Computed values

AlCrGeO6 (P4_2nm) by r²SCAN+U => root-mean-square displacement of Al along one axis at 0 K 0.043 Å, root-mean-square displacement of Cr along one axis at 0 K 0.035 Å, root-mean-square displacement of Ge along one axis at 0 K 0.034 Å, root-mean-square displacement of O along one axis at 0 K 0.050 Å
Ir2Al9 (P21/c) by r2SCAN => root-mean-square displacement of Ir along one axis at 0 K 0.027 Å, root-mean-square displacement of Al along one axis at 0 K 0.055 Å
Sr2MnHfO6 (C2/m) by r²SCAN+U => root-mean-square displacement of Sr along one axis at 0 K 0.040 Å, root-mean-square displacement of Mn along one axis at 0 K 0.033 Å, root-mean-square displacement of Hf along one axis at 0 K 0.026 Å, root-mean-square displacement of O along one axis at 0 K 0.059 Å
CaAl2Si2-type BaMg2As2 (P-3m1) by r²SCAN+rVV10 => root-mean-square displacement of Ba along one axis at 0 K 0.039 Å, root-mean-square displacement of Mg along one axis at 0 K 0.058 Å, root-mean-square displacement of As along one axis at 0 K 0.042 Å
Cr3Rh (Pm-3n) by r2SCAN => root-mean-square displacement of Cr along one axis at 0 K 0.042 Å, root-mean-square displacement of Rh along one axis at 0 K 0.035 Å
NbRhSn (F-43m) by r2SCAN => root-mean-square displacement of Nb along one axis at 0 K 0.033 Å, root-mean-square displacement of Rh along one axis at 0 K 0.032 Å, root-mean-square displacement of Sn along one axis at 0 K 0.033 Å
Ca3BiO6 (R-3) by r2SCAN => root-mean-square displacement of Ca along one axis at 0 K 0.049 Å, root-mean-square displacement of Bi along one axis at 0 K 0.031 Å, root-mean-square displacement of O along one axis at 0 K 0.061 Å
YAuSn (P6_3mc) by r2SCAN => root-mean-square displacement of Y along one axis at 0 K 0.040 Å, root-mean-square displacement of Au along one axis at 0 K 0.036 Å, root-mean-square displacement of Sn along one axis at 0 K 0.036 Å